[r²SCAN] Ni2CuAl (space group R-3m), Ag substituting for Ni (next to 3 Al and 9 Ni), 25% Ag: electron spin polarization in an energy window around EF = -41.55 %, net spin magnetic moment per cell = 1.381 Bohr magnetons, maximum spin magnetic moment on a single atom = 0.815 Bohr magnetons
[r²SCAN] UNi4In (space group F-43m) (remark: doubtful): electron spin polarization in an energy window around EF = 33.44 %, maximum spin magnetic moment on a single atom = 1.550 Bohr magnetons
[GGA-PBEsol] Hf2VPtN (hafnium vanadium platinum nitride) (space group P4/mmm), neutral Va_Pt defect, 30-atom cell (remark: doubtful): electron spin polarization in an energy window around EF = -5.08 %, net spin magnetic moment per cell = 0.206 Bohr magnetons
[GGA-PBEsol] Fe-Ir compound Fe7Ir (space group I4/mmm), (100) surface, 6.0 Å film (remark: doubtful): electron spin polarization in an energy window around EF = -12.42 %